| formula | system | method | remark | ²H quadrupole coupling constant C_Q [MHz] | ηQ |
|---|---|---|---|---|---|
| InGaZnO4 (amorphous, low density, 4.75 g/cm³) | H atom (of a hydroxyl; nearest O at 0.998 and 1.73 Å; its O has Zn at 2.00 Å (which has 4 O), Zn at 2.01 Å (4 O), Zn at 2.06 Å (4 O)) at interstitial H (charge -1; as a hydroxyl; nearest metals Zn at 2.4 Å, Zn at 2.4 Å, Zn at 2.5 Å, Zn at 2.5 Å and Ga at 2.6 Å) | LAK on r2SCAN geometries | such values missed their lab check, which had only other elements; a learned potential made the glass; it may ionize in a larger cell; metals trap two of the electrons, and in HSE06 such forms are almost never as stable as charge +1 | 0.194 | 0.04 |